At the r2SCAN molecular dynamics level, one impact of a neutral 5 eV F atom on adsorbate-free Cu(111) (incident along the normal, aimed at a point 0.1 Å from the highest Cu atom, on a line that passes 0.10 Å from Cu at the top and 1.36 Å from Cu 2.1 Å below the top, slab at 0 K) (remark: the total energy wasn't well conserved; an atom too slow to escape was removed all the same; one trajectory, not a mean) shows a kinetic energy of the atoms remaining in or on the target in the last MD frame (131 fs) of 1.91 eV, an increase in potential energy at the end of the 131 fs run of 2.77 eV and an energy transferred to the surrounding solid, modelled by damping, over the full 131 fs trajectory of 0.06 eV.

According to r2SCAN molecular dynamics, one impact of a neutral 56 eV Ar atom on graphite(0001) surface (incident along the normal, on a line that passes 0.70 Å from C at the top and 0.72 Å from C at the top, slab at 0 K) (remark: the total energy wasn't well conserved; the whole top sheet rose, which only so small a cell allows; one trajectory, not a mean) has a kinetic energy of the atoms remaining in or on the target in the last MD frame (702 fs) of 23.55 eV, an increase in potential energy at the end of the 702 fs run of 15.90 eV and an energy transferred to the surrounding solid, modelled by damping, over the full 702 fs trajectory of 18.53 eV.

According to r2SCAN molecular dynamics, one impact of a neutral 15 eV Ar atom on dimerized Si(100) (2×1) with a single F chemisorbed on every dimer atom (incident along the normal, aimed at a point 0.1 Å from the highest Si atom, on a line that passes 0.59 Å from F 1.5 Å above the top and 0.10 Å from Si at the top, slab at 0 K) (remark: one trajectory, not a mean) has a kinetic energy of the atoms remaining in or on the target in the last MD frame (352 fs) of 3.73 eV, an increase in potential energy at the end of the 352 fs run of 7.06 eV and an energy transferred to the surrounding solid, modelled by damping, over the full 352 fs trajectory of 3.72 eV.

At the r2SCAN molecular dynamics level, one impact of a neutral 6.8 eV Xe atom on adsorbate-free Pt(111) (incident at 30° from the normal, on a line that passes 0.97 Å from Pt at the top and 1.60 Å from Pt at the top, slab at 0 K) (remark: one trajectory, not a mean) shows a kinetic energy of the atoms remaining in or on the target in the last MD frame (393 fs) of 1.55 eV, an increase in potential energy at the end of the 393 fs run of 1.58 eV and an energy transferred to the surrounding solid, modelled by damping, over the full 393 fs trajectory of 0.91 eV.

According to r2SCAN molecular dynamics, one impact of a neutral 15 eV Ar atom on fluorinated monoclinic HfO2(-111) with 18.3 × 10¹⁴ F atoms/cm² (incident along the normal, on a line that passes 1.14 Å from F 1.0 Å above the top and 1.30 Å from Hf 0.5 Å below the top, slab at 0 K) (remark: the total energy wasn't well conserved; one trajectory, not a mean) has a kinetic energy of the atoms remaining in or on the target in the last MD frame (262 fs) of 4.73 eV, an increase in potential energy at the end of the 262 fs run of 5.24 eV and an energy transferred to the surrounding solid, modelled by damping, over the full 262 fs trajectory of 2.87 eV.

According to r2SCAN molecular dynamics, one impact of a neutral 25 eV He atom on adsorbate-free W(100) (incident along the normal, on a line that passes 0.46 Å from W at the top and 1.80 Å from W 1.5 Å below the top, slab at 0 K) (remark: the error in the total energy is over a tenth of the energy lost; one trajectory, not a mean) has a kinetic energy of the atoms remaining in or on the target in the last MD frame (90 fs) of 0.53 eV, an increase in potential energy at the end of the 90 fs run of 0.93 eV and an energy transferred to the surrounding solid, modelled by damping, over the full 90 fs trajectory of 0.02 eV.